| Compound | Symmetry | Case | Functional | Remark | Result |
|---|---|---|---|---|---|
| ReMoS4 | No. 187 | at 2 GPa | PBE+D3(BJ) | - | density of states N(E) averaged over approximately EF ± 0.2 eV 0.515 states/eV per atom |
| MoVN2 | No. 187 | +1.5% uniaxial strain along [11-20] | PBE | - | density of states N(E) averaged over approximately EF ± 0.2 eV 0.502 states/eV per atom; average electron speed at the Fermi level 3.998 10⁵ m/s; E(ε) − E(0) 3.423 meV atom⁻¹; uniaxial stress σ (positive in tension) 7.998 GPa |
| TlLi3Te3 | No. 221 | -0.5% biaxial strain in the (111) plane | PBE | - | density of states N(E) averaged over approximately EF ± 0.2 eV 0.433 states/eV per atom; E(ε) − E(0) 0.121 meV atom⁻¹; mean in-plane stress (negative in compression) -0.133 GPa |
| Al2MgCGe | No. 156 | at 6 GPa | WC | - | density of states N(E) averaged over approximately EF ± 0.2 eV 0.160 states/eV per atom |
| NiTaGeSi | No. 6 | - | rSCAN | - | density of states N(E) averaged over approximately EF ± 0.2 eV 0.392 states/eV per atom |
| Ru2SrBaO6 | No. 44 | -1.6% biaxial strain in the (001) plane | PBE | - | density of states N(E) averaged over approximately EF ± 0.2 eV 0.397 states/eV per atom; spin polarization P close to the Fermi level -36.19 %; maximum site-projected spin moment 1.318 μB; E(ε) − E(0) 6.211 meV atom⁻¹; mean in-plane stress (negative in compression) -4.681 GPa |
| TaMoP2Cl2 | P-6m2 | at 1 GPa | PBE+D3(BJ) | - | density of states N(E) averaged over approximately EF ± 0.2 eV 0.653 states/eV per atom |
| ReWS2Se2 | P3m1 | at 3 GPa | PBE+D3(BJ) | - | density of states N(E) averaged over approximately EF ± 0.2 eV 0.442 states/eV per atom |
| A15 AuNb3 | - | - | PBE | - | density of states N(E) averaged over approximately EF ± 0.2 eV 1.402 states/eV per atom |
| AsNbO4 | P-4m2 | - | PBE | - | density of states N(E) averaged over approximately EF ± 0.2 eV 0.050 states/eV per atom |
| Hf4C3N | No. 221 | - | revTPSS | - | density of states N(E) averaged over approximately EF ± 0.2 eV 0.177 states/eV per atom |
| FePtNi | I4mm | - | r²SCAN | doubtful | density of states N(E) averaged over approximately EF ± 0.2 eV 0.554 states/eV per atom; spin polarization P close to the Fermi level -52.07 % |
| Hf3Zr2N5 | C2/m | +4.5% biaxial strain in the (001) plane | PBEsol | - | density of states N(E) averaged over approximately EF ± 0.2 eV 0.333 states/eV per atom |
| HfTe2 | No. 164 | - | LDA | - | density of states N(E) averaged over approximately EF ± 0.2 eV 0.310 states/eV per atom; average electron speed at the Fermi level 5.226 10⁵ m/s |
| In2Al5 | C2/m | +1% biaxial strain in the (100) plane | LDA | - | density of states N(E) averaged over approximately EF ± 0.2 eV 0.386 states/eV per atom; E(ε) − E(0) 0.694 meV atom⁻¹; mean in-plane stress (negative in compression) 0.746 GPa |
| Pd2LaGe2 | No. 139 | - | revTPSS | - | density of states N(E) averaged over approximately EF ± 0.2 eV 0.559 states/eV per atom |